optB88-vdW run on trigonal CaIn2Ga2 [P-3m1] finished: average DOS within approximately ±0.2 eV of the Fermi level = 0.373 states/eV per atom
r²SCAN run on rhombohedral SnGe4Se4Te [R3m] (remark: doubtful: the gap is so narrow that the bands may be inverted) finished: conduction-band effective mass = 0.24 m0